DFT results

Task: estimate the DFT (LDA) result for a Sb-for-Si substitution (8-fold site) in CaNi₄Si₆ (space group I4̄2m) (1-in-18 replacement).
Answer: average DOS within approximately ±0.4 eV of the Fermi level 0.375 states/eV per atom

Task: estimate the DFT-HSE06 result for a Ga-for-As substitution in tetragonal Cu₃AsS₄ (1-in-5 replacement).
Answer: average DOS within approximately ±0.4 eV of the Fermi level 0.306 states/eV per atom

Task: estimate the DFT-r2SCAN result for a B-for-N substitution (next to 3 Hf and 3 Nb) in HfNbN₂ (space group P6̄m2) (1-in-24 replacement).
Answer: average DOS within approximately ±0.4 eV of the Fermi level 0.271 states/eV per atom

Task: estimate the DFT-HSE06 result for gamma-CuTi-type TiAg.
Answer: average DOS within approximately ±0.4 eV of the Fermi level 0.308 states/eV per atom

Task: estimate the vdW-DF2 result for an As-for-Au substitution in TiAu₂ (space group I4/mmm) (1-in-18 replacement).
Answer: average DOS within approximately ±0.4 eV of the Fermi level 0.732 states/eV per atom, degree of spin polarisation around EF 8.09 %, net spin magnetisation per cell 3.09 μ_B and largest local magnetic moment (spin contribution) 0.575 μ_B

Task: estimate the DFT (LDA) result for a neutral missing Ca atom in Ca₂Zn₂In (space group P4/mbm) (30-atom supercell).
Answer: average DOS within approximately ±0.4 eV of the Fermi level 0.590 states/eV per atom

Task: estimate the DFT-PBEsol result for CoNiCu (space group P4mm).
Answer: average DOS within approximately ±0.4 eV of the Fermi level 1.167 states/eV per atom, degree of spin polarisation around EF -60.33 % and largest local magnetic moment (spin contribution) 1.685 μ_B

Q: What does DFT-PBEsol give for Zr₄Ti₂NbN₇ (space group R3̄m)?
A: The average DOS within approximately ±0.4 eV of the Fermi level is 0.381 states/eV per atom.

Task: estimate the DFT-HSE06 result for YLu₂Sc₃Pd₆ (space group Immm).
Answer: average DOS within approximately ±0.4 eV of the Fermi level 0.501 states/eV per atom and ΔH_mix relative to YScPd₂ (Fm3̄m) and LuScPd₂ (Fm3̄m) 0.607 meV/atom

Task: estimate the BLYP result for a Cl-for-O substitution (next to 2 Cu) in Sr₂CuO₃ (space group Immm) (1-in-15 replacement).
Answer: average DOS within approximately ±0.4 eV of the Fermi level 0.157 states/eV per atom

Q: What does BEEF-vdW give for ScRu₂Ge₂ (space group I4/mmm)?
A: The average DOS within approximately ±0.4 eV of the Fermi level is 0.561 states/eV per atom.

Task: estimate the r2SCAN+SOC result for Pt₄In (space group C2/c).
Answer: average DOS within approximately ±0.4 eV of the Fermi level 0.605 states/eV per atom